Calculated properties

compound & space group & case & functional & remark & result \\
\hline
KSrNb2O6F & Immm & titanium incorporated on the niobium sublattice (Ti_Nb), 1 of 8 replaced & GGA-PBEsol & doubtful & total spin magnetic moment of the cell 0.298 μ_B; largest atomic spin magnetic moment 0.033 μ_B \\
delafossite YCuO2 & R-3m & niobium incorporated on the copper sublattice (Nb_Cu), 25% Nb substitution & DD-RSH-CAM & - & total spin magnetic moment of the cell 2 μ_B \\
Sr2ZnO2I2 & C2/m & S substituting for I, 1 in 12 & r2SCAN meta-GGA & - & total spin magnetic moment of the cell 1 μ_B; largest atomic spin magnetic moment 0.516 μ_B \\
CoTeBr & Pmmn & neutral bromine vacancy (V_Br), supercell of 24 atoms & rVV10 & doubtful & total spin magnetic moment of the cell 0.156 μ_B \\
Ta2O5 & Cmmm & chromium incorporated on the tantalum sublattice (Cr_Ta), 1 of 8 replaced & GGA-PBEsol & - & total spin magnetic moment of the cell 1 μ_B; largest atomic spin magnetic moment 0.828 μ_B \\
tetragonal SrTiO3 & I4/mcm & Gd substituting for Sr, 1 in 8 & BEEF-vdW & doubtful & total spin magnetic moment of the cell 6.565 μ_B; largest atomic spin magnetic moment 6.706 μ_B \\
ordered In0.8Ga0.2N & I-4 & carbon incorporated on the nitrogen sublattice (C_N) (next to 4 In), 1 of 15 replaced & SCAN+rVV10 & doubtful: the moment doesn't fit the electron count, so bands are partly filled on this k-mesh & total spin magnetic moment of the cell 0.854 μ_B; largest atomic spin magnetic moment 0.208 μ_B \\
CsFeF4 & P4/nmm & neutral cesium vacancy (V_Cs) (site 1 of 2), supercell of 24 atoms & PBEsol+SOC & not the ground state; doubtful: the moment doesn't fit the electron count, so bands are partly filled on this k-mesh & total spin magnetic moment of the cell 18.76 μ_B; largest atomic spin magnetic moment 3.919 μ_B; maximum on-site orbital magnetic moment (absolute value) 0.020 μ_B \\
cubic BaZrO3 & - & lanthanum incorporated on the zirconium sublattice (La_Zr), 1 of 8 replaced & optB88-vdW & - & total spin magnetic moment of the cell 0.999 μ_B; largest atomic spin magnetic moment 0.122 μ_B \\
MnB2GeO6 & R-3 & neutral manganese vacancy (V_Mn), supercell of 40 atoms & DFT-LDA & - & total spin magnetic moment of the cell 13 μ_B; largest atomic spin magnetic moment 4.021 μ_B \\
Zn2SnSe4 & P-42m & neutral Zn vacancy, 28-atom cell & LAK & - & total spin magnetic moment of the cell 2 μ_B; largest atomic spin magnetic moment 0.322 μ_B \\
Rb2Ti6O13 & C2/m & neutral oxygen vacancy (V_O) (site 3 of 7), supercell of 42 atoms & SOGGA & - & total spin magnetic moment of the cell 2 μ_B; largest atomic spin magnetic moment 0.314 μ_B \\